crystal, system, functional, remark, result
InN(10-10) surface without adsorbates, "reaction Si (adatom) + In (top layer) → Si (top layer) + In (adatom) (incorporation of an adatom), in-plane supercell area 1.61 nm²", rev-vdW-DF2//r2SCAN+rVV10, not checked against measurements; its electronic state is in doubt, incorporation energy (negative if favorable) -2.92 eV
clean (110)-oriented InP surface, "reaction Al (adatom) + In (top layer) → Al (top layer) + In (adatom) (incorporation of an adatom), A_cell = 1.47 nm²", rev-vdW-DF2//r2SCAN+rVV10, not checked against measurements, incorporation energy (negative if favourable) -1.09 eV
clean (110)-oriented InP surface, "reaction Sb (adatom) + P (top layer) → Sb (top layer) + P (adatom) (incorporation of an adatom), A_cell = 1.47 nm²", r2SCAN+rVV10, not checked against measurements; includes a rearrangement of the surface, incorporation energy (negative if favourable) 0.34 eV
AlAs(110) surface without adsorbates, "reaction Si (adatom) + Al (top layer) → Si (top layer) + Al (adatom) (incorporation of an adatom), in-plane supercell area 1.36 nm²", ωB97M-V//r2SCAN+rVV10, not checked against measurements, incorporation energy (negative if favorable) 0.13 eV
"clean Si(001)-2×1, strained by +1.5% in its plane", "reaction Pb (adatom) + Si (top layer) → Pb (top layer) + Si (adatom) (incorporation of an adatom), 2.44 nm² cell", rev-vdW-DF2//r2SCAN+rVV10, not checked against measurements, incorporation energy (negative if favorable) 0.27 eV
2×1-reconstructed clean Si(001) surface at +3.0% biaxial in-plane strain, "reaction Al (adatom) + Si (top layer) → Al (top layer) + Si (adatom) (incorporation of an adatom), in-plane supercell area 2.51 nm²", RPBE//r2SCAN+rVV10, not checked against measurements; a bare dimer is flat rather than buckled in some state; includes a rearrangement of the surface; on this stretched face a flat dimer may be lower, incorporation energy (negative if favorable) -0.03 eV
clean Si(001)-2×1 whose outermost atomic layer is Ge, "reaction Sn (adatom) + Ge (top layer) → Sn (top layer) + Ge (adatom) (incorporation of an adatom), in-plane supercell area 2.36 nm²", RPBE//r2SCAN+rVV10, not checked against measurements, incorporation energy (negative if favorable) 0.21 eV
InN(10-10) surface without adsorbates, "reaction Be (adatom) + In (top layer) → Be (top layer) + In (adatom) (incorporation of an adatom), in-plane supercell area 1.61 nm²", rev-vdW-DF2//r2SCAN+rVV10, not checked against measurements; a carrier lies partly on the slab's underside, incorporation energy (negative if favorable) -1.58 eV